{"formula": "amorphous Ga2O3", "case": "Ga atom (bonded to 5 O; 3.62 Å from the defect) at an O vacancy with one H 3.0 Å away (charge -1; as H on metal; the missing O was bonded to 3 Ga; the metals nearest to the vacant site are Ga at 1.0 Å, Ga at 1.8 Å, Ga at 2.5 Å, Ga at 3.0 Å and Ga at 3.2 Å)", "xc": "DFT (r2SCAN)", "remark": "not checked against measurements; a learned potential made the glass; metals trap two of the electrons; includes a lasting rearrangement of the glass; without the cell's charged background, about 0.2 eV higher per unit of positive charge; with the core hole its sign may differ", "initial-state Ga 1s binding-energy shift (relative to its element's mean in the defect-free film) [eV]": -0.02, "initial-state Ga 1s binding-energy shift (relative to the same atom without the defect) [eV]": -0.02}
{"formula": "non-crystalline In–Ga–Zn oxide with [In]:[Ga]:[Zn] = 1:4:1", "case": "Ga atom (bonded to 5 O; 3.52 Å from the defect) at an O vacancy (charge +2; the missing O was bonded to 1 In, 2 Ga and 1 Zn; nearest metals Ga at 1.9 Å, Zn at 2.2 Å, In at 2.3 Å, Ga at 2.4 Å and Ga at 3.5 Å)", "xc": "DFT (r2SCAN)", "remark": "not checked against measurements; a learned potential made the glass; includes a lasting rearrangement of the glass; without the cell's charged background, about 0.2 eV higher per unit of positive charge; with the core hole its sign may differ", "initial-state Ga 1s binding-energy shift (relative to its element's mean in the defect-free film) [eV]": -0.28, "initial-state Ga 1s binding-energy shift (relative to the same atom without the defect) [eV]": 0.00}